monoclinic CGeSi14 (Pm) | PBE | formation energy 0.10 eV per atom
rhombohedral ScCdInO4 (scandium cadmium indium oxide) (R3m), (11-20) surface, 5.1 Å thick film | r2SCAN | electron affinity 3.73 eV